Si2N2O on Si(001), Si dangling bond (backed by three Si, a centre of the Pb family) with N in place of the Si near the interface, 0.9 Å into the Si from interface 1 by r²SCAN (remark: one site in one model; not checked against measurements) -> passivation reaction energy (negative if exothermic) exchanging atoms with N2 molecules and Si (Fermi level at mid-gap of Si) 0.43 eV